LaPtSn₃ [I4mm] was studied in r2SCAN+SOC, where its energy of formation equals -0.69 eV/atom.

Ge₂N₂O [Cmc2₁] was studied in LDA, where its energy of formation equals -0.90 eV/atom.

HfZrPtTe6 [P3m1] was studied in r2SCAN+rVV10 (remark: doubtful: it includes the strain energy of another functional's geometry), where its energy of formation equals -0.82 eV/atom.

ordered CdPbP₀.₅Sb₁.₅ [C2] was studied in HSE06, where its energy of formation equals 0.03 eV/atom.

ordered Na₂Se₀.₅S₀.₅ [Pmmn] (2 + 2 superlattice) was studied in PBEsol, where its energy of formation equals -1.05 eV/atom.

GaBPSb [I212121] was studied in r2SCAN, where its energy of formation equals -0.03 eV/atom.

Within r2SCAN, La₃Sb₂Se₂Y [Pm] is found to have an energy of formation of -1.85 eV/atom.

SnTaTi₂ [Fm-3m] was studied in PBEsol, where its energy of formation equals -0.25 eV/atom.

AlSnZr₄ [I422] was studied in LDA (remark: doubtful: it includes the strain energy of another functional's geometry), where its energy of formation equals -0.41 eV/atom.

Within PBEsol, Ba₄Bi₄InTl₃ [Cm] is found to have an energy of formation of -0.61 eV/atom.

Al₂Au₃ [I4/mmm] was studied in LDA (remark: doubtful: it includes the strain energy of another functional's geometry), where its energy of formation equals -0.36 eV/atom.

Within HSE06, RuAl7 [P4/mmm] is found to have an energy of formation of -0.22 eV/atom.

CaH₂ [Fm-3m] was studied in PET-OMAD-S (machine-learned potential), where its energy of formation equals -0.60 eV/atom. In the lab, CaH2 (orthorhombic, C29 type, Pnma) shows a formation enthalpy of -45.1 kcal/mol.

S₂Se₄Zr₃ [P-3m1] was studied in rVV10, where its energy of formation equals -1.44 eV/atom.

Within PET-OMat-S (machine-learned potential), CuIr [I4₁/amd] is found to have an energy of formation of 0.14 eV/atom.

H₆Li₃NaRb₂ [C2] was studied in PBEsol, where its energy of formation equals -0.28 eV/atom.

Ca2SCl2 [P-3m1] was studied in r2SCAN+D3(BJ), where its energy of formation equals -2.70 eV/atom.

Ca₄CuO₆Zn [C2/m] was studied in PBEsol, where its energy of formation equals -2.31 eV/atom.

BaCdMg [P-6m2] was studied in r2SCAN, where its energy of formation equals -0.19 eV/atom.

Within PET-OMAD-S (machine-learned potential), MoN₄RuTi₂ [P-6m2] is found to have an energy of formation of -0.86 eV/atom.

Within PET-MAD-S 1.6 (machine-learned potential), Al₂AsBi [I-42d] is found to have an energy of formation of -0.27 eV/atom.

Hf₂N₃Sc [P-3m1] was studied in SOGGA, where its energy of formation equals -2.07 eV/atom.

C₃Nb₃TaW₂ [P3m1] was studied in r2SCAN+rVV10+SOC, where its energy of formation equals -0.46 eV/atom.

Within BEEF-vdW, O₅PV [P4/nmm] is found to have an energy of formation of -2.26 eV/atom. In experiments on O5PV (phase not stated), the formation enthalpy is -1658.5 kJ/mol (298 K).